formula	symmetry	system	experiment	method	remark	result
LiBe4	P-3m1	-	-	r2SCAN	-	magnetic moment 0.02 μ_B/atom
Rb4Na2Zn2O5	C2/m, No. 12	-	-	r²SCAN+rVV10 with independent particles and HSE06's gap, where absorption reaches 1 per μm	-	threshold energy hν for an absorption coefficient of 1 per micron 3.03 eV
LiTiO2	Fddd	-	-	r²SCAN+U	-	mean atomic volume 9.1 Å³/atom
AgS	Cmcm, No. 63	wavelength: 633, thickness: 10	-	PBE, for the best-conducting or the mean polarisation	-	lowest plasmon energy for the most conductive or the average polarisation 1.68 eV
CsAuSe	Cmcm, No. 63	gap: own, wavelength: 589, thickness: 500	-	r²SCAN+rVV10 with independent particles and r²SCAN+rVV10's gap, where absorption reaches 1 per μm	by direct transitions alone, 0.36 eV above the indirect gap	threshold energy hν for an absorption coefficient of 1 per micron 2.39 eV
TlPm2I2	R-3m	-	-	rev-vdW-DF2	-	ρ_calc 7.06 g/cm3; formation energy ΔEcp relative to the most competing phases 1 meV per atom; DOS(EF) 0.38 per eV per atom
AcPt2	P6/mmm	-	-	r2SCAN	the magnetic order is undecided	highest magnetic moment on any atom 0.10 μ_B; magnetic polarization J 0.04 T; Fermi-level spin polarization magnitude 20 %; energy of the lowest non-ferromagnetic order relative to the ferromagnetic state 0.8 meV per magnetic atom
LuInAl2	P4/mmm, No. 123	-	-	PBE	-	ρ_calc 7.02 g/cm3; formation energy ΔEcp relative to the most competing phases 58 meV per atom; cohesive energy per atom 3.66 eV per atom; DOS(EF) 0.40 per eV per atom
Zr2SnO5	P2_1/c, No. 14	-	-	HSE06	-	theoretical electronic band gap 3.20 eV
Nb4C3	R-3m	-	-	r²SCAN+rVV10	-	magnetic moment 0.00 μ_B/atom
LiLaSnS4	Ama2, No. 40	-	-	r²SCAN+rVV10	-	magnetic moment 0.00 μ_B/atom
B2O3	Fdd2	-	B2O3 (amorphous): refractive index = 1.465 (at 546.1 nm, 293 K); B2O3 (hexagonal, P3121): size of the birefringence = 0.033	r²SCAN, of the electrons alone, at long wavelengths	-	optical refractive index 1.561; Δn 0.184